Crystal & Case & Functional & Remark & Result \\
\hline
an O vacancy near the interface of Al2O3 on Si(001) & 5.4 Å into the amorphous Al2O3 from interface 1, the upper (001) face of Si against Al2O3, at a site bonded to 4 Al & HISS & one site in one model; a metastable level in HSE06; the same calculation in HSE06 missed its lab check & (+1/0) charge transition level above the Si VBM 1.25 eV \\
α-Ga$_2$O$_3$ & P substitutional on O, q = -1, n$_{def}$ = 1 × 10²⁰ cm⁻³, no scattering by free carriers & r2SCAN + T-matrix and Boltzmann transport & this method missed its lab check on dopants that give free carriers & ⟨τ$_{ph}$-def⁻¹⟩ at 1.5 THz (mass difference only) 0.010 ns⁻¹; ⟨τ$_{ph}$-def⁻¹⟩ at 2 THz (mass difference only) 0.032 ns⁻¹; ⟨τ$_{ph}$-def⁻¹⟩ at 3 THz (mass difference only) 0.16 ns⁻¹; ⟨τ$_{ph}$-def⁻¹⟩ at 4 THz (mass difference only) 0.42 ns⁻¹; ⟨τ$_{ph}$-def⁻¹⟩ at 6 THz (mass difference only) 0.46 ns⁻¹; ⟨τ$_{ph}$-def⁻¹⟩ at 8 THz (mass difference only) 12 ns⁻¹ \\
SiI adsorbed at the (011) face of PtSi with Si termination (axis convention b < a < c) & - & rev-vdW-DF2 & some starts fell apart, so it may be short-lived & net QTAIM charge on the adsorbate 0.42 e; ΔΦ$_{ads}$ at an area of 1.58 nm² per adsorbate -0.02 eV; highest adsorbate normal-mode frequency (harmonic approximation) 387 1/cm \\
O vacancy with 2 neighboring O replaced by 2 N, near the a-HfO$_2$/a-In$_2$O$_3$ interface & a-In$_2$O$_3$ side of interface 1, d = 2.4 Å & DFT (r2SCAN) & one site in one model; the glass itself may hold the carrier; the same calculation in HSE06 missed its lab check & Fermi level above the amorphous In$_2$O$_3$ VBM at which charge states +3 and +1 have equal formation energy 0.54 eV \\